Computed values

According to r2SCAN+rVV10, the (021) surface of Ba2SmInSe5 (Cmc21) (remark: perhaps lowered by a distortion) has a γ<sub>surf</sub> of 0.6 J/m².

According to r2SCAN meta-GGA, Co4 Ho1 Ni1(30-31) (P-6m2) has a γ<sub>surf</sub> of 2.1 J/m².

At the r2SCAN meta-GGA level, the (010) surface of CoSn2 (C2/m) shows a γ<sub>surf</sub> of 1.0 J/m².

According to r2SCAN+rVV10, molybdenum sulfide selenide(0001) (P-3m1) has a γ<sub>surf</sub> of 0.2 J/m².

At the r2SCAN+rVV10 level, thulium(III) sulfide(301) (Pnma) shows a γ<sub>surf</sub> of 1.0 J/m².

According to r2SCAN+rVV10, C2 Nb1 V3(031) (Imma) has a γ<sub>surf</sub> of 3.1 J/m².

According to r2SCAN meta-GGA, discandium carbide(01-13) (P-3m1) has a γ<sub>surf</sub> of 1.2 J/m².

At the r2SCAN meta-GGA level, Bi2 La1 Li1(111) (P4/nmm) shows a γ<sub>surf</sub> of 0.7 J/m².

At the r2SCAN meta-GGA level, Ge4 Hf2 Ti3(102) (P2<sub>1</sub>/c) shows a γ<sub>surf</sub> of 1.9 J/m².

At the r2SCAN meta-GGA level, Ga1 La2 N1(150) (Cmcm) shows a γ<sub>surf</sub> of 0.8 J/m².

According to r2SCAN+rVV10, L10 NbIr(112) has a γ<sub>surf</sub> of 3.0 J/m².

At the r2SCAN meta-GGA level, Ca3 Ga9 Pd2(001) (Immm) shows a γ<sub>surf</sub> of 1.0 J/m².